{"compound": "rearranged form of amorphous SiO2 with F", "system": "one impact of a neutral 5 eV F atom, incident along the normal, on a line that passes 0.56 Å from F 1.4 Å below the top and 0.92 Å from Si 2.3 Å below the top, slab at 0 K, at the moment of the greatest force on the projectile", "method": "PBEsol on r²SCAN geometries", "remark": "not checked against measurements; one trajectory, not a mean; a learned potential made the glass", "E_pot relative to the resting slab plus the isolated projectile [eV]": 1.80}